{"compound": "ordered Hf0.75Ti0.25Ir3", "space_group": "P4/mmm", "system": "neutral V(Hf) (site 2 of 2), 32 atoms per supercell, pure elements as reference", "method": "r2SCAN+SOC", "remark": "doubtful: it includes the strain energy of another functional's geometry", "formation energy E_f [eV]": 6.2}
{"compound": "HfVS2Se2", "space_group": "Cm", "method": "r2SCAN+D3(BJ)-ATM", "atomic volume [Å3/atom]": 22}
{"compound": "Heusler MnCo2Si", "space_group": "Fm-3m", "system": "Ta substituting for Co, 1 in 16", "method": "r²SCAN", "substitution energy E_sub [eV]": 2.3}
{"compound": "Li4TeO5", "space_group": "P-1", "system": "Pb(Li) (site 2 of 5), on 1 of 16 sublattice sites", "method": "PET-MAD-S 1.6 (machine-learned potential)", "substitution energy E_sub [eV]": 4.4}
{"compound": "PtPdZn4", "space_group": "C2/m", "system": "(100) surface, thickness t = 12.2 Å", "method": "HSE", "remark": "doubtful: it includes the strain energy of another functional's geometry", "surface energy σ [J/m2]": 0.9}
{"compound": "Ti6Pb2O", "space_group": "P-3m1", "method": "HSE", "average DOS within approximately ±0.4 eV of the Fermi level [states/eV per atom]": 0.619}
{"compound": "HfZrRh2Cu2Zn2", "space_group": "C222", "method": "r²SCAN", "atomic volume [Å3/atom]": 15}
{"compound": "Pt3Se4", "space_group": "R-3m", "system": "I(Se) (site 2 of 2), on 1 of 16 sublattice sites", "method": "DFT-LDA", "remark": "doubtful: it includes the strain energy of another functional's geometry", "substitution energy E_sub [eV]": 0.1}